Compound	Case	Method	Remark	Kinetic energy left in the outward centre-of-mass motion of CuCl once free of the surface, estimated for a recoil of 5.587 eV [eV]	Kinetic energy left in the outward centre-of-mass motion of CuCl once free of the surface, estimated for a recoil of 5.894 eV [eV]
Cl/Cu(110) at a coverage of 8.4 atoms/nm²	recoil ejection of CuCl from the surface, CuCl with its shared ligands kicked outward normal to the surface, its Cu bonded to 7 surface Cu and 1 surface Cl atoms, its Cl atoms making 2 bonds to surface Cu, Cu 1.82 Å under the uppermost atom, 0.72 nm², 0 K	r²SCAN molecular dynamics	not checked against measurements	0.63	1.26